Computed values

Compound, Space group, System, Method, Result
InGaAl2P4, Cm, -, LDA, calculated min. direct gap 1.514 eV
YZnPS, R-3m, -, HSE06+D3(BJ), calculated min. direct gap 1.884 eV; hole effective mass mh* harmonically averaged over directions 0.524 m0; VRH shear modulus G 29.80 GPa; VRH Young's modulus 75.48 GPa; C11 137.4 GPa; C12 47.09 GPa
Cu2CdSiSeTe3, Cm, -, HSE06, calculated min. direct gap 1.266 eV; hole effective mass mh* harmonically averaged over directions 0.248 m0
SrPtWO6, P312, -, LDA, calculated min. direct gap 1.854 eV
zinc-blende SiGe, F-43m, +2.25% uniaxial strain along [110], GFN1-xTB (tight binding), calculated min. direct gap 1.709 eV
ScHfTaO6, P42nm, uniaxial strain ε = +3% along [100], CAM-B3LYP, calculated min. direct gap 8.364 eV
MgCd4Se5, R3m, "+2.4% biaxial strain in (0001), no Poisson relaxation", LDA, calculated min. direct gap 0.500 eV
Na2Mg2PSb, P4mm, -, HSE06, calculated min. direct gap 1.486 eV